Computed values

| Crystal | Space group | Case | Functional | Remark | Cell volume per atom [Å³ per atom] |
|---|---|---|---|---|---|
| tetragonal Pb2RuTaO6 | P4/mmm | under an applied pressure of 5 GPa | DFT-PBEsol | - | 12 |
| monoclinic Si2Ge3C | Cm | - | vdW-DF3-opt2 | - | 18 |
| Pd3Al5 | Pmmm | - | EAM (force field) | doubtful: it relaxed to a cell whose proportions differ from the given one's by over 8% | 16 |
| BeSnPSb | Cc | - | DFT-PBEsol | - | 23 |
| orthorhombic Mn3Ga2Si | Cmmm | - | DFT-PBEsol | - | 12 |
| monoclinic SnGeSeTe | Pm | under biaxial strain of -3% in the (001) plane | DFT (LDA) | doubtful: this method may have relaxed the cell to another structure than the given one | 26 |
| tetragonal Pr2ZnSi | P4/mmm | - | DFT-r2SCAN | - | 24 |
| triclinic Sb4Ta2O11 | P-1 | - | MACE-MPA-0+D3(BJ) (machine-learned potential) | - | 15 |
| monoclinic Ca2Cd3Cu2 | C2/m | under biaxial strain of +1.6% in the (001) plane | DFT-PBEsol | - | 21 |
| triclinic AgPAsN | P1 | - | DFT-r2SCAN | - | 18 |
| orthorhombic In2B2NAs3 | Amm2 | under an applied pressure of 6 GPa | DFT-r2SCAN | - | 16 |
| monoclinic ScGaTa2O8 | Cm | - | DFT-HSE06 | - | 13 |